First-principles data

When Ag substituting for Cu in Pt4Cu2Al9 in P-1 (1 in 4) is calculated with r2SCAN, the unit-cell parameter a is 4.222 Å, the b lattice parameter is 6.659 Å, the c-axis length is 8.881 Å, the mean distance between the dopant and its 11 nearest neighbours is 2.722 Å and the per-atom volume change ΔV/V0 is 1.481 %.
When ordered Al1.5In0.5O3 in C2/m, monoclinic is calculated with r2SCAN (remark: doubtful: the cell and its end members may not have kept one structure), the ΔH_mix relative to Al2O3 (P63/mmc) and In2O3 (P63/mmc) is 85.76 meV/atom.